Ca2SbI in R-3m by r2SCAN+rVV10 -> crystal density 4.00 g/cm³, formation energy ΔEcp relative to the most competing phases 14 meV atom⁻¹, E_coh 3.65 eV per atom
CsAuO2 in Cmcm by r2SCAN+rVV10 -> atomic volume 23.5 Å3/atom
LuTl in Pm-3m by DFT (r2SCAN) -> E_f -0.31 eV per atom
HgPtS2 in P21/c by hybrid DFT (HSE06) -> atomic volume 21.3 Å3/atom
BSeBr in Pm by r2SCAN+rVV10 -> crystal density 3.57 g/cm³, formation energy ΔEcp relative to the most competing phases 71 meV atom⁻¹, E_coh 3.78 eV per atom
CsBr2Cl in Pnma by DD-r2SCANH with spin-orbit coupling -> energy by which the lowest direct gap exceeds the band gap with the DD-r2SCANH functional 0.04 eV
Li3MnCuAs2 in Pnma by r2SCAN, averaged at 300 K -> direction-averaged hole mass 0.29 m_e
BaNiSn3 in Pm-3m by r2SCAN+rVV10 -> crystal density 6.88 g/cm³, E_coh 3.75 eV per atom, electronic density of states at the Fermi level N(EF) 0.496 per eV per atom